Calculated properties

Calculations on the Cu2HfS3(010) surface in P2_1/m, No. 11 (9.1 Å thin film) with optB88-vdW yield an EA of 4.92 eV.
With r²SCAN, we obtain for a sheet of GeSiS3 in P21/c (1 layer) an EA of 3.29 eV.
Calculations on the Y2HfO5(001) surface in Cmcm, No. 63 (16.1 Å thin film) with HSE yield an EA of 1.18 eV.
Calculations on the ordered CuIn0.5Al0.5Se2(100) surface in I-42m, No. 121 (14.2 Å thin film) with HSE12 yield an EA of 3.88 eV.
With TM, we obtain for the (11-20) surface of SrPtTeO6 in P312 (10.5 Å film) an EA of 4.93 eV.
With r²SCAN+D3(BJ), we obtain for a 2D slab of alpha-MgCl2 (layer count 4) an EA of 1.77 eV.
Calculations on a sheet of Sb2S3 in P21/c (1 layer) with r²SCAN+D3(BJ) yield an EA of 3.50 eV.
With GGA-PBEsol, we obtain for the ZnVO3(010) surface in Cmcm, No. 63 (10.2 Å thin film) an EA of 4.66 eV.
With N12-SX, we obtain for the RbO4Br(100) surface in Pnma, No. 62 (14.1 Å thin film) an EA of 2.55 eV.
Calculations on the PbSbO2I(100) surface in Cmcm, No. 63 (8.6 Å thin film) with r²SCAN yield an EA of 4.41 eV.
Calculations on the (100) surface of Cs2CdGeTe4 in I-42m (4.5 Å film) with HISS+SOC yield an EA of 3.22 eV.
With HSE, we obtain for the In3AsSSe2(100) surface in Pmn2_1, No. 31 (10.3 Å thin film) an EA of 4.19 eV.
Calculations on the SrBe2N2(100) surface in I4/mcm, No. 140 (5.6 Å thin film) with HSE yield an EA of 2.44 eV.
With MS2, we obtain for the BiNbO4(110) surface in Cmc2_1, No. 36 (11.3 Å thin film) an EA of 3.74 eV.
Calculations on the (11-20) surface of WTiSi2C4 in P3m1 (6.3 Å film) with HSE yield an EA of 3.97 eV.
With HISS+SOC, we obtain for the AgGaTe2(11-20) surface in R3m, No. 160 (11.1 Å thin film) an EA of 4.41 eV.